As4Hf5 in P6_3/mcm
functional: r²SCAN
theoretical density: 12.05 g/cc
E_hull (compound itself excluded from the hull): 191 meV atom⁻¹
atomization energy per atom: 5.70 eV/atom
DOS at E_F: 0.59 per eV per atom

MnP-type RhSb
functional: r²SCAN
theoretical density: 10.01 g/cc
E_hull (compound itself excluded from the hull): -54 meV atom⁻¹
atomization energy per atom: 4.52 eV/atom
DOS at E_F: 0.37 per eV per atom
measured: density 10.27 g/cm³ (MnP type, bracketed value, consistent with X-ray cell)

BiFeO4 in P2/c
functional: r2SCAN+U
theoretical density: 6.44 g/cc

Hf4La3O24RbSb2Te2 in P-3
functional: r²SCAN
theoretical density: 6.39 g/cc
E_hull (compound itself excluded from the hull): 53 meV atom⁻¹
atomization energy per atom: 5.93 eV/atom

HgF2·H2O in Pnma
functional: r2SCAN+rVV10
theoretical density: 6.90 g/cc
E_hull (compound itself excluded from the hull): 31 meV atom⁻¹
atomization energy per atom: 3.01 eV/atom

K2PtAu3 in R-3m
functional: r²SCAN
theoretical density: 11.09 g/cc
E_hull (compound itself excluded from the hull): -2 meV atom⁻¹
atomization energy per atom: 3.27 eV/atom
DOS at E_F: 0.24 per eV per atom

Ta4Rh9Pt7 in Pm
functional: r²SCAN
theoretical density: 16.77 g/cc
E_hull (compound itself excluded from the hull): 122 meV atom⁻¹
atomization energy per atom: 6.51 eV/atom
DOS at E_F: 1.03 per eV per atom

O8Sn2Ti3 in Pbam
functional: r²SCAN
theoretical density: 3.59 g/cc
E_hull (compound itself excluded from the hull): 68 meV atom⁻¹
atomization energy per atom: 6.00 eV/atom

Sr7Bi8O24 in P1
functional: SCAN
theoretical density: 7.32 g/cc
DOS at E_F: 0.04 per eV per atom

YAsS in Cmce
functional: r2SCAN+rVV10
theoretical density: 5.26 g/cc
E_hull (compound itself excluded from the hull): 9 meV atom⁻¹
atomization energy per atom: 5.32 eV/atom
DOS at E_F: 0.00 per eV per atom

Au5Ba3Mg in Pmmn
functional: r²SCAN
theoretical density: 9.03 g/cc
E_hull (compound itself excluded from the hull): 6 meV atom⁻¹
atomization energy per atom: 3.54 eV/atom
DOS at E_F: 0.43 per eV per atom

Mn2FeIr5 in Amm2
functional: r²SCAN
theoretical density: 17.10 g/cc
E_hull (compound itself excluded from the hull): 70 meV atom⁻¹
atomization energy per atom: 6.05 eV/atom
DOS at E_F: 0.76 per eV per atom

SnGe7 in P-43m
functional: r²SCAN
theoretical density: 5.35 g/cc
E_hull (compound itself excluded from the hull): 35 meV atom⁻¹
atomization energy per atom: 3.77 eV/atom

NiPtO3 in P21/c
functional: r2SCAN+U
theoretical density: 9.78 g/cc
E_hull (compound itself excluded from the hull): 28 meV atom⁻¹

Ni2O12Th7 in P-3m1
functional: r²SCAN
theoretical density: 10.06 g/cc
E_hull (compound itself excluded from the hull): 36 meV atom⁻¹
atomization energy per atom: 7.66 eV/atom
DOS at E_F: 0.09 per eV per atom

HfInO4Rb in P2_1/m
functional: r²SCAN
theoretical density: 6.03 g/cc